DFT results

We ran HSEsol on TaNb6Mo2 (C2/m) and found that its density of states within about 0.2 eV of the Fermi level is 0.912 states/eV per atom. We ran BEEF-vdW on substitutional manganese on the copper site in Cu<sub>6</sub>SnWSe<sub>8</sub> (F-43m) (site fraction 1/24) and found that its net spin moment of the cell is 4 μB and its largest spin moment on one atom is 3.721 μB.